## Ga₅P₄As (010) surface (space group No. 8), t_film = 3.9 Å
DFT (PBEsol) results
γ_surf: 0.7 J/m²